Calculated properties

PBE0-D3(BJ) gives the gas-phase reaction LaBr2 → LaBr + Br a La-Br internuclear distance to the outgoing ligand in the undissociated reactant of 2.700 angstrom, a total Wiberg-Mayer bond order to the leaving ligand of 1.14, a compliance-based force constant of the bond that breaks of 146 N/m, a Q<sub>Bader</sub>(L), L = leaving ligand, reactant geometry of -0.68 e and a vertical electronic dissociation energy (unrelaxed fragments) of 463 kJ/mol.